L10 PtCo, under +2.25% shear between [100] and [001] by HSE06 hybrid DFT (remark: doubtful: it relaxed to a cell whose proportions differ from the given one's by over 8%) -> calculated band gap 0.00 eV; vs measured: unstrained PtCo (phase not stated): band gap 0 eV (metallic, no gap)
FeMoTa$_{2}$ [Fm$\bar{3}$m] by HSE06 hybrid DFT -> calculated band gap 0.00 eV
Pt$_{3}$CaSi$_{2}$ [P6/mmm] by r2SCAN+rVV10 -> calculated band gap 0.00 eV
ordered RbTe0.5Se0.5S2 [P1], -1.2% [001] uniaxial strain by DFT-LDA -> calculated band gap 1.26 eV
GaLi$_{3}$ [Fm$\bar{3}$m] by DFT-LDA -> calculated band gap 0.00 eV
BiAlBa$_{2}$O$_{6}$ [Fm$\bar{3}$m] by HSE06 hybrid DFT -> calculated band gap 1.38 eV
Pt$_{5}$Ta [C2/m] by HSE06 hybrid DFT -> calculated band gap 0.00 eV
Sn$_{3}$Ta$_{2}$S$_{6}$Se$_{4}$ [P3m1], pressure: 1.5 GPa by OFR2 -> calculated band gap 0.00 eV
Bi$_{2}$RbCsO$_{5}$ [P1] by HSE06 hybrid DFT -> calculated band gap 2.23 eV
Al$_{8}$Pt$_{2}$Rh$_{3}$Ir$_{3}$ [Fmm2], Fmm2-ordered, unlike-pair fraction 71% by HSE06 hybrid DFT -> calculated band gap 0.00 eV
Ta$_{4}$N$_{5}$ [I4/m], uniaxial strain ∥ [100]: -4.5%, transverse dimensions constant by r2SCAN meta-GGA -> calculated band gap 0.00 eV
C$_{6}$H$_{16}$O$_{14}$ [P$\bar{1}$], pressure: 1 GPa by M06 (remark: doubtful: the run may have ended in a false, metastable or unconverged electronic or spin state) -> calculated band gap 7.55 eV
BaSrFe2O6 [P4/mmm], spins up-up-down by SCAN+rVV10 -> calculated band gap 0.00 eV
GaHgBr$_{4}$ [P$\bar{1}$] by PBE0 -> calculated band gap 4.11 eV
ordered W0.5Mo0.5PAs [Cm], +2.25% (010) biaxial strain, out-of-plane dimension fixed by DFT (PBEsol) -> calculated band gap 0.00 eV
Pb4SnSTe4 [I4/mmm], -1.6% uniaxial strain along [001] by DFT-LDA -> calculated band gap 0.20 eV
ε-CoSi, biaxially strained by +3% in the (110) plane, cell otherwise fixed by DFT-LDA -> calculated band gap 0.00 eV
Pd2PtZn2O8 [C2/m] by HSE06 hybrid DFT -> calculated band gap 2.48 eV
Ca2PbCl6 [P-31m], +1.5% biaxial strain in the (0001) plane, other dimensions held by PBEsol+D3(BJ) -> calculated band gap 3.96 eV
AuCs$_{3}$Ge$_{4}$ [Pmmn] by PBEsol+D3 -> calculated band gap 0.90 eV
AlIn$_{4}$PAs$_{4}$ [Imm2] by DFT (PBEsol) (remark: doubtful: the gap is so narrow that the bands may be crossed or inverted) -> calculated band gap 0.09 eV
Y2TaNbSn2 [P-4m2], +1.5% shear strain between [110] and [001] by PBEsol+DMFT -> calculated band gap 0.00 eV
MgCd$_{2}$SSe$_{2}$ [P$\bar{3}$m1] by r2SCAN meta-GGA -> calculated band gap 0.88 eV
HgCdBeTe$_{3}$ [P3m1] by M06-2X -> calculated band gap 3.52 eV